Relaxed structures from a DFT study of an ordered monolayer of the carboxylic acid C13H26O2 (R-COOH → RCOO* + ½ H2, R = dodecyl) on bare RuAl(110)

They can include metastable forms, forms that only their symmetry keeps from distorting, and reference structures, such as a clean host or a free molecule. Many lattices were held, and may come from another functional. Learned potentials proposed many of the starting structures, and made any amorphous part.

A slab (12 Al, 26 C, 50 H, 4 O and 12 Ru atoms), relaxed in rev-vdW-DF2 with the first 12 atoms held:
104
Lattice="8.9303 0 0 0 4.2098 0 0 0 42" pbc="T T F"
Al 1.488 0 1
Al 4.465 0 1
Al 7.442 0 1
Ru 0 2.105 1
Ru 2.977 2.105 1
Ru 5.954 2.105 1
Ru 0 0 3.105
Ru 2.977 0 3.105
Ru 5.954 0 3.105
Al 1.488 2.105 3.105
Al 4.465 2.105 3.105
Al 7.442 2.105 3.105
Ru 2.943 2.099 5.244
Ru 5.962 2.1 5.189
Al 1.488 4.206 5.217
Al 4.479 4.206 5.199
Al 7.433 4.206 5.188
Ru 0.028 2.106 5.252
Al 4.491 2.096 7.21
Al 7.418 2.109 7.26
Ru 3.055 4.2 7.324
Ru 8.901 4.209 7.309
Ru 5.927 4.206 7.392
Al 1.499 2.11 7.556
O 8.805 0.299 9.413
O 1.333 2.022 9.429
O 3.347 4.126 9.42
O 5.623 4.114 9.483
C 0.493 1.243 10.002
C 4.468 4.081 10.031
C 0.116 1.539 11.433
H 8.149 2.188 11.357
C 4.395 3.952 11.536
H 1.491 3.171 11.729
H 4.246 2.878 11.762
H 3.464 0.238 11.854
H 8.711 0.606 11.913
H 5.88 1.276 11.902
H 6.468 3.849 12.18
C 5.588 0.294 12.316
H 2.099 1.617 12.289
C 1.192 2.248 12.251
H 8.766 3.207 13.639
C 0.726 2.548 13.675
C 5.234 0.439 13.797
H 4.334 1.08 13.879
H 2.138 4.139 14.095
H 0.382 1.611 14.155
H 6.692 1.982 14.221
H 4.933 3.665 14.206
H 2.687 2.535 14.592
C 1.796 3.193 14.556
H 7.208 0.358 14.696
C 6.333 1.037 14.672
H 0.428 4.134 15.941
C 1.309 3.462 15.98
C 5.847 1.301 16.098
H 4.964 1.971 16.054
H 0.944 2.517 16.424
H 5.479 0.355 16.54
H 2.743 0.808 16.459
H 7.275 2.857 16.581
C 2.365 4.075 16.901
C 6.891 1.919 17.026
H 3.239 3.396 16.96
H 7.764 1.241 17.104
H 0.961 0.815 18.243
C 1.833 0.133 18.309
H 5.468 2.883 18.337
C 6.34 2.203 18.424
H 1.443 3.399 18.736
H 3.261 1.673 18.847
H 5.945 1.265 18.858
H 7.76 3.752 18.956
C 2.861 0.732 19.27
H 3.728 0.045 19.356
C 7.357 2.815 19.388
H 8.222 2.13 19.489
H 1.415 1.683 20.565
C 2.282 0.999 20.66
H 5.906 3.787 20.663
C 6.769 3.099 20.77
H 1.877 0.056 21.073
H 6.354 2.162 21.19
H 3.702 2.532 21.236
H 8.191 0.421 21.344
C 3.28 1.596 21.651
H 4.138 0.904 21.771
C 7.765 3.698 21.762
H 8.621 3.005 21.887
H 1.816 2.584 22.889
H 6.294 0.479 22.991
C 2.66 1.88 23.02
C 7.141 3.989 23.128
H 2.219 0.949 23.419
H 6.702 3.058 23.53
H 4.104 3.388 23.653
H 8.572 1.299 23.764
C 3.653 2.456 24.029
C 8.127 0.363 24.139
H 4.475 1.747 24.226
H 0.023 3.87 24.339
H 3.169 2.682 24.992
H 7.637 0.583 25.1

A slab (12 Al, 26 C, 50 H, 4 O and 12 Ru atoms), relaxed in rev-vdW-DF2 with the first 12 atoms held:
104
Lattice="-5.9535 4.2098 0 -2.9768 -4.2098 0 0 0 42" pbc="T T F"
Ru -2.977 -2.105 1
Al -7.442 0 1
Al -4.465 0 1
Al -1.488 0 1
Ru -5.954 2.105 1
Ru -2.977 2.105 1
Al -4.465 -2.105 3.105
Al -1.488 -2.105 3.105
Ru -5.954 0 3.105
Ru -2.977 0 3.105
Ru 0 0 3.105
Al -4.465 2.105 3.105
Ru -5.951 -2.102 5.191
Al -7.429 -0.002 5.198
Al -4.467 0.003 5.196
Al -1.498 0.01 5.201
Ru -2.943 -2.104 5.27
Ru -5.986 2.108 5.25
Al -4.45 2.16 7.244
Al -4.488 -2.16 7.271
Ru -5.887 -0.013 7.348
Ru -3.056 0.011 7.344
Ru -0.009 0.005 7.307
Al -7.439 2.084 7.583
O -5.599 -0.088 9.443
O -6.032 4.091 9.418
O -1.388 -1.958 9.453
O -3.338 0.168 9.452
C -0.76 -1.002 10.029
C -4.475 0.06 10.031
C -0.81 -0.916 11.537
C -4.505 0.137 11.541
H -2.65 -2.012 11.782
H -6.378 -0.915 11.751
H -1.203 0.088 11.785
H -4.913 1.129 11.808
H -4.957 -1.948 11.914
H -3.472 0.108 11.92
H -7.169 1.212 11.944
H -5.721 3.3 11.907
C -1.633 -2.01 12.209
C -5.363 -0.955 12.186
C -1.692 -1.843 13.727
C -5.422 -0.805 13.706
H -3.547 -2.921 14.006
H -2.105 -0.844 13.973
H -5.829 0.193 13.956
H -4.305 2.331 13.987
H -4.396 -0.815 14.119
H -6.619 2.367 14.144
H -8.06 0.294 14.194
H -2.866 1.329 14.168
C -2.523 -2.918 14.426
C -6.255 -1.879 14.402
C -2.598 -2.738 15.942
C -6.323 -1.697 15.919
H -6.734 -0.696 16.148
H -3.014 -1.737 16.172
H -1.476 0.392 16.213
H -5.204 1.437 16.2
H -5.298 -1.695 16.335
H -3.763 0.444 16.409
H -7.527 1.476 16.365
H -5.99 3.612 16.426
C -3.434 -3.807 16.643
C -4.181 1.447 16.627
C -4.264 1.649 18.139
C -3.523 -3.608 18.155
H -3.941 -2.605 18.368
H -2.402 -0.476 18.427
H -6.124 0.576 18.414
H -4.679 2.653 18.35
H -8.456 0.613 18.587
H -3.244 1.657 18.566
H -4.685 -0.413 18.655
H -6.916 2.749 18.668
C -1.387 -0.459 18.866
C -5.106 0.593 18.853
C -1.488 -0.233 20.374
C -5.206 0.818 20.361
H -3.343 -1.312 20.641
H -7.066 -0.257 20.627
H -1.909 0.774 20.563
H -5.623 1.824 20.551
H -0.471 -0.213 20.813
H -4.191 0.833 20.798
H -1.905 -2.284 20.93
H -5.628 -1.236 20.909
C -2.336 -1.279 21.097
C -6.055 -0.228 21.082
C -2.468 -1.019 22.598
C -6.186 0.02 22.585
H -6.616 1.024 22.749
H -2.9 -0.013 22.751
H -4.324 -2.129 22.865
H -5.078 3.135 22.854
H -5.182 0.049 23.041
H -1.462 -0.98 23.055
H -2.869 -3.063 23.248
H -3.627 2.173 23.188
C -3.322 -2.063 23.315
C -7.043 -1.03 23.29
H -3.449 -1.823 24.383
H -7.148 -0.818 24.365

A slab (12 Al, 26 C, 50 H, 4 O and 12 Ru atoms), relaxed in rev-vdW-DF2 with the first 12 atoms held:
104
Lattice="8.9303 0 0 0 4.2098 0 0 0 42" pbc="T T F"
Al 1.488 0 1
Al 4.465 0 1
Al 7.442 0 1
Ru 0 2.105 1
Ru 2.977 2.105 1
Ru 5.954 2.105 1
Ru 0 0 3.105
Ru 2.977 0 3.105
Ru 5.954 0 3.105
Al 1.488 2.105 3.105
Al 4.465 2.105 3.105
Al 7.442 2.105 3.105
Ru 3.011 2.099 5.243
Ru 8.922 2.101 5.191
Al 1.475 4.206 5.201
Al 4.463 4.205 5.215
Al 7.454 4.205 5.186
Ru 5.924 2.106 5.256
Al 1.465 2.098 7.212
Ru 5.985 0 7.304
Al 7.468 2.112 7.26
Ru 2.899 4.201 7.323
Ru 0.028 4.207 7.396
Al 4.451 2.11 7.555
O 6.087 0.305 9.405
O 4.63 2.028 9.428
O 2.611 4.133 9.418
O 0.336 4.126 9.489
C 5.474 1.249 9.996
C 1.493 4.095 10.033
H 6.757 2.2 11.338
C 5.86 1.551 11.423
C 1.572 3.981 11.54
H 4.48 3.178 11.707
H 2.504 0.272 11.846
H 1.727 2.91 11.776
H 6.2 0.622 11.907
H 0.079 1.299 11.893
C 4.787 2.263 12.24
H 8.438 3.873 12.209
C 0.384 0.327 12.323
H 3.883 1.629 12.291
H 6.139 3.253 13.611
C 5.255 2.586 13.658
C 0.75 0.504 13.797
H 1.644 1.157 13.859
H 3.829 4.171 14.055
H 5.608 1.66 14.151
H 8.217 2.044 14.21
H 1.067 3.741 14.222
C 4.179 3.234 14.528
H 3.294 2.568 14.572
H 7.71 0.421 14.7
C 8.582 1.105 14.67
C 4.66 3.527 15.948
H 5.535 4.206 15.903
H 1.012 2.065 16.043
C 0.135 1.388 16.092
H 3.215 0.868 16.402
H 5.032 2.591 16.408
H 0.509 0.45 16.547
H 7.625 2.939 16.55
H 2.725 3.459 16.916
C 3.596 4.142 16.855
C 8.012 2.008 17.007
H 7.143 1.325 17.086
H 4.982 0.908 18.195
C 4.117 0.218 18.263
H 0.485 2.997 18.321
C 8.55 2.31 18.406
H 4.515 3.492 18.702
H 2.67 1.748 18.775
H 0.019 1.379 18.852
H 7.116 3.853 18.917
C 3.077 0.815 19.21
H 2.218 0.12 19.298
H 6.656 2.231 19.449
C 7.519 2.919 19.355
H 4.502 1.796 20.505
C 3.643 1.102 20.6
H 0.016 3.904 20.645
C 8.089 3.209 20.743
H 4.06 0.167 21.024
H 8.506 2.276 21.168
H 2.206 2.624 21.159
H 6.653 0.524 21.303
C 2.631 1.692 21.58
H 1.777 0.994 21.691
C 7.074 3.798 21.722
H 6.218 3.102 21.824
H 4.078 2.685 22.834
H 8.514 0.573 22.991
C 3.233 1.981 22.956
C 7.666 4.081 23.103
H 3.67 1.051 23.362
H 8.097 3.148 23.511
H 1.78 3.489 23.569
H 6.211 1.379 23.707
C 2.228 2.557 23.951
C 6.653 0.446 24.091
H 1.405 1.848 24.14
H 5.826 3.947 24.268
H 2.701 2.784 24.92
H 7.116 0.669 25.065

A slab (8 Al, 13 C, 25 H, 2 O and 8 Ru atoms), relaxed in rev-vdW-DF2 with the first 8 atoms held:
56
Lattice="-2.9768 4.2098 0 -2.9768 -4.2098 0 0 0 42" pbc="T T F"
Ru -2.977 -2.105 1
Al -4.465 0 1
Al -1.488 0 1
Ru -2.977 2.105 1
Al -1.488 -2.105 3.105
Ru -2.977 0 3.105
Ru 0 0 3.105
Al -1.488 2.105 3.105
Ru -2.978 -2.098 5.212
Al -4.479 -0.001 5.225
Al -1.479 0 5.226
Ru -2.976 2.097 5.213
Al -1.495 -2.021 7.278
Al -1.488 2.043 7.287
Ru -5.89 0.004 7.4
Ru -3.046 0.009 7.365
O -3.32 0.104 9.447
O -5.596 0.066 9.499
C -4.446 0.147 10.054
H -1.281 -1.679 11.12
C -4.382 0.39 11.539
H -2.812 -2.188 11.847
C -1.72 -2.349 11.885
H -3.36 0.152 11.862
H -5.083 -0.283 12.061
H -1.246 0.151 12.934
H -3.031 2.104 13.227
C -4.132 2.222 13.261
C -1.49 -0.575 13.735
H -2.581 -0.486 13.901
H -4.484 1.491 14.014
H -3.838 -2.257 14.695
H -5.614 -0.268 14.845
C -0.752 -0.183 15.014
C -1.083 1.225 15.5
H -2.172 1.307 15.685
H -0.987 -0.912 15.815
H -3.406 -0.449 16.462
H -2.212 -2.671 16.58
C -3.301 -2.589 16.765
C -3.628 -1.183 17.261
H -4.717 -1.102 17.448
H -3.522 -3.32 17.567
H -1.778 -0.882 18.342
H -2.958 1.343 18.266
C -2.867 -0.803 18.53
C -3.194 0.595 19.048
H -4.284 0.678 19.222
H -3.087 -1.545 19.322
H -2.561 3.117 20.096
H -1.361 0.869 20.159
C -2.45 0.952 20.335
C -2.787 2.348 20.853
H -2.688 0.2 21.11
H -3.859 2.431 21.096
H -2.217 2.596 21.763

A slab (8 Al, 13 C, 25 H, 2 O and 8 Ru atoms), relaxed in rev-vdW-DF2 with the first 8 atoms held:
56
Lattice="5.9535 0 0 0 4.2098 0 0 0 42" pbc="T T F"
Al 1.488 0 1
Al 4.465 0 1
Ru 0 2.105 1
Ru 2.977 2.105 1
Ru 0 0 3.105
Ru 2.977 0 3.105
Al 1.488 2.105 3.105
Al 4.465 2.105 3.105
Al 1.495 0.003 5.227
Al 4.461 0.002 5.221
Ru 2.988 2.107 5.212
Ru 5.944 2.107 5.214
Al 1.495 2.097 7.23
Al 4.462 2.098 7.317
Ru 0.035 0 7.382
Ru 2.945 4.207 7.418
O 2.609 4.086 9.516
O 0.334 4.158 9.462
C 1.454 4.013 10.062
H 5.704 2.296 11.337
C 1.394 3.685 11.541
H 2.201 2.958 11.748
H 5.212 3.924 11.777
C 0.026 3.156 11.978
H 1.663 0.389 12.107
H 4.19 1.477 13.175
C 5.929 2.735 13.446
H 0.703 1.921 13.631
H 3.82 3.114 13.733
C 4.531 2.275 13.867
H 0.295 3.577 14.092
H 2.643 0.604 15.005
C 4.446 1.765 15.305
H 5.126 0.9 15.432
H 2.357 2.237 15.619
C 3.029 1.362 15.716
H 4.819 2.547 15.996
H 1.103 3.901 16.842
C 2.936 0.808 17.138
H 3.59 4.129 17.23
H 0.859 1.326 17.47
C 1.512 0.435 17.556
H 3.341 1.556 17.849
H 5.552 2.952 18.705
C 1.425 4.084 18.975
H 2.078 3.195 19.058
H 5.299 0.384 19.308
C 0.006 3.71 19.404
H 1.837 0.618 19.686
H 4.05 2.014 20.565
C 5.881 3.171 20.834
H 0.603 2.3 20.928
C 4.465 2.773 21.25
H 3.785 3.641 21.23
H 0.32 3.934 21.532
H 4.443 2.352 22.267

A slab (8 Al, 13 C, 25 H, 2 O and 8 Ru atoms), relaxed in rev-vdW-DF2 with the first 8 atoms held:
56
Lattice="-2.9768 4.2098 0 -2.9768 -4.2098 0 0 0 42" pbc="T T F"
Ru -2.977 -2.105 1
Al -4.465 0 1
Al -1.488 0 1
Ru -2.977 2.105 1
Al -1.488 -2.105 3.105
Ru -2.977 0 3.105
Ru 0 0 3.105
Al -1.488 2.105 3.105
Ru -2.95 -2.106 5.231
Al -4.467 -0.012 5.188
Al -1.497 0.01 5.19
Ru -3.003 2.096 5.243
Ru -2.991 -4.143 7.243
Al -4.451 -2.062 7.286
Ru -2.953 -0.004 7.329
Al -4.431 2.081 7.511
O -3.767 2.89 9.161
O -2.557 0.064 9.464
C -1.425 -0.381 9.819
H -3.926 -1.956 10.592
H -5.598 0.09 10.846
C -0.729 0.152 11.044
C -1.133 1.57 11.442
H -2.219 1.611 11.635
H -0.925 -0.553 11.876
H -3.531 -0.049 12.307
H -2.246 -2.222 12.45
C -3.33 -2.172 12.669
C -3.693 -0.764 13.136
H -4.776 -0.719 13.365
H -3.495 -2.882 13.503
H -1.819 -0.362 14.146
H -3.108 1.809 14.051
C -2.904 -0.322 14.367
C -3.27 1.075 14.864
H -4.353 1.112 15.091
H -3.065 -1.052 15.184
H -2.717 3.636 15.815
H -1.397 1.479 15.87
C -2.48 1.503 16.1
C -2.86 2.888 16.619
H -0.965 -1.302 16.857
H -2.63 0.759 16.906
H -2.322 -2.976 17.615
H -3.959 -0.905 17.608
C -5.039 -0.902 17.852
C -5.433 0.467 18.403
H -0.56 0.469 18.643
H -2.189 2.547 18.646
H -1.972 -1.19 19.447
H -3.56 0.883 19.398
C -4.638 0.87 19.645
C -2.08 -1.982 20.206
H -4.76 0.093 20.422
H -3.137 -1.994 20.52
H -1.473 -1.695 21.079

A slab (20 Al, 26 C, 50 H, 4 O and 20 Ru atoms), relaxed in rev-vdW-DF2 with the first 20 atoms held:
120
Lattice="2.9768 8.4196 0 -5.9535 4.2098 0 0 0 42" pbc="T T F"
Ru -2.977 2.105 1
Ru 0 2.105 1
Al -4.465 4.21 1
Al -1.488 4.21 1
Al 1.488 4.21 1
Ru -2.977 6.315 1
Ru 0 6.315 1
Al -1.488 8.42 1
Al 1.488 8.42 1
Ru -2.977 10.524 1
Ru 0 0 3.105
Al -1.488 2.105 3.105
Ru -2.977 4.21 3.105
Ru 0 4.21 3.105
Al -4.465 6.315 3.105
Al -1.488 6.315 3.105
Al 1.488 6.315 3.105
Ru -2.977 8.42 3.105
Ru 0 8.42 3.105
Al -1.488 10.524 3.105
Ru 0 2.108 5.189
Al -4.468 4.206 5.175
Al -1.478 4.211 5.212
Al 1.466 4.206 5.241
Ru -2.974 6.327 5.216
Ru -0.004 6.307 5.208
Al 1.474 8.409 5.191
Ru -2.956 10.495 5.224
Ru -0.016 10.523 5.231
Al -1.464 8.403 5.254
Al 1.492 6.335 7.249
Ru 0.002 0.039 7.25
Al -1.47 2.165 7.258
Ru -3.005 4.268 7.271
Al -4.499 6.321 7.284
Al -1.467 6.326 7.33
Ru -3.032 8.387 7.353
Ru 0.054 8.396 7.409
Al -1.504 10.494 7.399
Ru 0.02 4.223 7.472
O -1.218 10.767 9.234
O -3.237 8.55 9.453
O 0.063 8.926 9.475
O 0.441 4.4 9.566
C -0.44 9.999 9.927
C -4.344 8.686 10.083
H -2.141 3.876 10.424
H -3.325 10.941 10.895
H -3.756 4.106 11.114
C -2.789 3.599 11.279
C -0.029 10.499 11.282
H 0.958 6.891 11.454
C -4.218 9.065 11.541
H -2.087 1.546 11.571
C 1.918 6.386 11.67
H -1.481 5.981 11.75
H -3.33 8.554 11.947
H -0.809 10.226 12.017
H 0.845 4.524 12.099
H 0.112 0.319 12.327
C -2.145 4.089 12.57
C -2.03 5.61 12.638
H -3.045 6.053 12.577
H -1.141 3.636 12.671
C -3.505 11.008 13.045
H -0.808 8.043 13.176
C 2.569 8.315 13.21
H 1.555 8.757 13.21
H -2.513 10.542 13.205
H -2.728 3.73 13.441
H -5.099 6.507 13.75
H 1.798 6.391 13.843
H -0.312 5.674 13.947
C -1.34 6.082 13.916
C -1.29 7.6 14.07
H -2.323 7.999 14.091
H -4.601 4.129 14.473
C -5.629 4.54 14.481
C 0.383 1.85 14.648
H -0.099 10.052 14.636
H -0.647 2.253 14.682
H -1.859 5.647 14.793
H -4.338 8.504 15.183
H 0.491 7.681 15.297
C -0.551 8.052 15.329
H 2.805 8.304 15.366
C -0.547 9.566 15.526
H -1.591 9.932 15.579
H -3.771 6.136 15.852
C -4.81 6.514 15.895
H -2.316 3.598 16.107
C 1.161 3.823 16.077
H 0.121 4.199 16.12
H -1.013 7.571 16.214
H -3.614 10.495 16.633
H -1.721 1.233 16.72
H -5.265 6.047 16.791
C 0.21 10.011 16.777
C -2.775 3.104 16.987
H -3.822 3.465 17.021
H -2.991 8.13 17.274
C -4.037 8.488 17.327
C 1.909 5.794 17.529
H -1.598 5.577 17.58
H 0.864 6.151 17.597
H -0.23 9.514 17.664
H -2.868 12.492 18.098
H -1 3.187 18.217
H -4.479 8 18.218
C -2.044 3.551 18.253
C -2.059 5.067 18.444
H -3.09 5.446 18.537
H -2.227 10.106 18.693
C -3.273 10.455 18.77
C 2.657 7.761 18.971
H -2.507 3.06 19.13
H 1.625 8.128 19.098
H -1.504 5.372 19.346
H -3.696 9.956 19.661
H -2.718 12.274 19.858

A slab (20 Al, 26 C, 50 H, 4 O and 20 Ru atoms), relaxed in rev-vdW-DF2 with the first 20 atoms held:
120
Lattice="2.9768 8.4196 0 -5.9535 4.2098 0 0 0 42" pbc="T T F"
Ru -2.977 2.105 1
Ru 0 2.105 1
Al -4.465 4.21 1
Al -1.488 4.21 1
Al 1.488 4.21 1
Ru -2.977 6.315 1
Ru 0 6.315 1
Al -1.488 8.42 1
Al 1.488 8.42 1
Ru -2.977 10.524 1
Ru 0 0 3.105
Al -1.488 2.105 3.105
Ru -2.977 4.21 3.105
Ru 0 4.21 3.105
Al -4.465 6.315 3.105
Al -1.488 6.315 3.105
Al 1.488 6.315 3.105
Ru -2.977 8.42 3.105
Ru 0 8.42 3.105
Al -1.488 10.524 3.105
Ru -2.954 2.111 5.249
Al -4.476 4.19 5.233
Al -1.497 4.206 5.191
Ru -2.997 6.305 5.21
Ru 0.016 6.32 5.168
Al -4.456 8.416 5.195
Al -1.501 8.428 5.192
Al 1.514 8.418 5.217
Ru -2.977 10.525 5.212
Ru -0.008 2.1 5.256
Ru -0.007 4.274 7.24
Al -1.472 6.349 7.205
Ru -2.957 4.212 7.334
Al -4.489 6.298 7.345
Al 1.475 6.326 7.319
Ru -0.016 8.391 7.266
Ru -3 8.46 7.322
Al -1.48 10.508 7.312
Ru -2.982 12.557 7.406
Al -1.477 2.084 7.465
O -3.966 6.808 9.115
O -1.4 2.051 9.355
O -2.745 4.93 9.381
O 0.024 0.309 9.506
C -3.126 6.064 9.79
C -0.61 1.279 10.024
H -1.886 8.488 10.11
H 0.276 3.582 10.905
C -2.533 6.643 11.048
C -2.403 8.172 11.039
H -3.406 8.632 11.002
H -1.552 6.161 11.192
C -0.402 1.61 11.481
H -1.034 10.612 11.46
H -1.348 3.557 11.584
C -0.337 3.13 11.708
H -5.434 5.315 11.813
H -3.163 6.326 11.902
H -1.234 1.169 12.063
H -0.606 8.258 12.241
C -1.631 8.679 12.256
H -2.579 10.625 12.32
H 0.759 5.501 12.372
C -1.554 10.205 12.35
H -3.31 4.232 12.937
C 0.256 3.514 13.062
H -4.672 7.315 13.144
H -2.104 8.286 13.18
C 0.304 5.029 13.267
H -0.729 5.423 13.326
H 0.188 10.283 13.64
C -0.85 10.67 13.628
C -3.8 3.767 13.815
H -4.839 4.152 13.828
H 1.554 7.453 13.796
H -0.321 3.043 13.882
H -2.624 6.217 14.428
H -3.835 9.293 14.446
C 1.081 5.466 14.508
H -1.349 10.208 14.504
C 1.108 6.983 14.696
H 0.069 7.363 14.752
H -2.04 3.835 15.074
C -3.082 4.207 15.093
H -0.611 1.008 15.256
C -3.074 5.721 15.312
H 0.638 4.992 15.407
H -4.116 6.091 15.37
C 1.877 7.432 15.938
H -1.852 8.156 15.902
H -3.035 11.271 15.881
H -3.56 3.718 15.965
C 1.886 8.948 16.134
H 0.844 9.322 16.149
H -1.268 5.776 16.501
C -2.309 6.148 16.566
H 0.101 2.969 16.717
H 1.435 6.952 16.832
C -2.293 7.661 16.79
H -3.332 8.035 16.857
C -0.373 0.973 17.409
H -5.286 4.804 17.395
H -1.036 10.106 17.367
H -2.752 5.65 17.451
C -0.358 2.489 17.605
H -1.399 2.865 17.648
H -0.483 7.7 17.97
C -1.517 8.086 18.038
H 0.867 4.953 18.181
C -1.488 9.601 18.238
H 2.119 8.916 18.284
H -2.506 10.007 18.361
H -4.52 6.769 18.811
C 0.394 2.934 18.86
H -1.964 7.602 18.926
C 0.402 4.451 19.046
H -0.623 4.844 19.142
H -0.903 9.884 19.127
H -0.061 2.453 19.746
H 0.963 4.749 19.946

A slab (20 Al, 26 C, 50 H, 4 O and 20 Ru atoms), relaxed in rev-vdW-DF2 with the first 20 atoms held:
120
Lattice="2.9768 8.4196 0 -5.9535 4.2098 0 0 0 42" pbc="T T F"
Ru -2.977 2.105 1
Ru 0 2.105 1
Al -4.465 4.21 1
Al -1.488 4.21 1
Al 1.488 4.21 1
Ru -2.977 6.315 1
Ru 0 6.315 1
Al -1.488 8.42 1
Al 1.488 8.42 1
Ru -2.977 10.524 1
Ru 0 0 3.105
Al -1.488 2.105 3.105
Ru -2.977 4.21 3.105
Ru 0 4.21 3.105
Al -4.465 6.315 3.105
Al -1.488 6.315 3.105
Al 1.488 6.315 3.105
Ru -2.977 8.42 3.105
Ru 0 8.42 3.105
Al -1.488 10.524 3.105
Ru -2.963 2.103 5.22
Al -4.432 4.202 5.206
Al -1.512 4.203 5.198
Ru -2.991 6.322 5.215
Ru 0.004 6.309 5.188
Al -4.466 8.416 5.18
Al -1.471 8.42 5.214
Al 1.455 8.416 5.223
Ru -2.974 10.533 5.207
Ru -0.005 2.092 5.272
Ru -0.009 4.291 7.239
Al -1.496 6.371 7.245
Ru -2.955 12.541 7.24
Al 1.466 6.334 7.334
Ru -3.008 8.486 7.276
Al -1.442 10.505 7.308
Al -1.478 2.09 7.387
Ru -2.958 4.201 7.386
Al -4.471 6.312 7.371
Ru -0.004 8.38 7.435
O -1.208 1.875 9.235
O -4.229 6.538 9.22
O -2.857 4.769 9.489
O 0.138 8.777 9.562
C -3.387 5.842 9.914
C 0.957 9.643 10
H -2.502 8.365 10.419
H -0.883 3.351 11.03
H -4.125 8.247 11.119
C -2.97 6.42 11.244
C -3.073 7.95 11.274
H -1.94 6.081 11.446
C -2.037 1.59 11.466
H -0.08 10.397 11.651
H -2.239 10.535 11.755
C -1.001 2.643 11.867
H -0.014 2.166 12.01
H -3.608 5.978 12.034
H 1.018 9.084 12.065
H -0.214 5.132 12.523
C -2.542 8.551 12.571
C -2.715 10.069 12.641
H -3.79 10.32 12.568
H -1.469 8.298 12.683
H -2.401 3.866 12.951
C -1.398 3.427 13.117
H -4.746 4.231 13.131
C -0.412 4.548 13.444
H -3.056 8.089 13.438
H 0.562 4.114 13.739
H 0.251 7.206 13.899
H 2.625 8.265 13.949
C -2.131 10.67 13.918
H -1.501 2.753 13.99
C -5.238 3.769 14.011
H -1.062 10.391 14
H -1.885 5.912 14.245
C -0.903 5.493 14.539
H -4.243 6.329 14.552
C 0.062 6.64 14.834
H -2.627 10.21 14.796
H 1.041 6.227 15.143
H 0.141 1.937 15.348
C -4.631 4.335 15.295
H 0.695 9.325 15.294
H -3.565 4.043 15.355
C -4.748 5.853 15.417
H -1.085 4.919 15.469
H -1.427 8.009 15.597
C -0.449 7.596 15.91
H -3.763 8.401 15.985
H -5.124 3.863 16.167
C 0.509 8.745 16.22
H 1.49 8.335 16.526
H -1.83 2.99 16.713
C -4.152 6.402 16.713
H 0.621 4.005 16.778
H -3.087 6.109 16.778
H -0.643 7.026 16.84
C -4.268 7.919 16.846
H -0.99 10.095 16.992
C -0.013 9.683 17.307
H -3.311 10.486 17.416
C -2.042 2.415 17.636
H -4.653 5.921 17.576
H -1.068 2.007 17.972
H -1.398 5.096 18.127
C -3.673 8.463 18.145
H -2.609 8.17 18.206
H -0.21 9.099 18.228
H 1.099 6.084 18.279
C -3.797 9.981 18.269
H -3.559 3.772 18.355
C -2.591 3.364 18.702
C -1.636 4.51 19.031
H -4.173 7.977 19.004
H -3.324 10.358 19.19
H -0.684 4.13 19.439
H -2.813 2.789 19.62
H -2.067 5.203 19.771
